Calculated properties

formula	system	method	remark	result
otherwise clean Si(001)-2×1 under −3.0% in-plane strain	reaction BH2* → BH* + H* (decomposition of an adsorbed fragment; the group's H moves to a surface Si atom that is three or more bonds from its site, and its B atom bonds to a surface Si atom that is two bonds from its site) at the two atoms of one dimer (Si-BH2 and Si-H), slab model with a 2.22 nm² lateral cell	transition-state theory on RPBE//r2SCAN+rVV10	r2SCAN+rVV10 missed its lab check on barriers; a state with two lone dangling bonds may have a lower, spin-polarized form; the surface rearranged as it relaxed	log10 k (k in s⁻¹) at 400 °C 1.4; log10 k (k in s⁻¹) at 600 °C 4.2; log10 k (k in s⁻¹) at 800 °C 6.0; log10 k (k in s⁻¹) at 1000 °C 7.2
(101) surface of α-cristobalite SiO2 with an areal chlorine density of 4.9 nm⁻²	tricarbonyl(trimethylenemethane)ruthenium adsorbed, in-plane cell area 1.63 nm², pressure of the gas 10 Pa	transition-state theory on ωB97M-V//r2SCAN+rVV10	not checked against measurements	log10 θ_eq of the intact molecule at 250 °C, neglecting reactions -9.0
aqueous-phase [Ga(SO3)(H2O)5]+	octahedral, singlet, ligand bound by 1 O; ligand, in any protonation state: sulfite	B3LYP-D4/C-PCM with no outer waters	-	r(Ga–O_lig) 1.915 Å; shortest gallium–water bond length 2.001 Å; longest Ga–water bond distance 2.034 Å
clean Si(001)-(2×1) apart from the reaction site	reaction H* + H* → H2(g) (recombinative desorption) at the two atoms of one dimer (Si-H and Sn-H), slab model with a 2.36 nm² lateral cell	r2SCAN+rVV10	this method missed its lab check on barriers; the surface rearranged as it relaxed	forward activation energy 1.59 eV; reverse activation energy from the adsorbed products 0.38 eV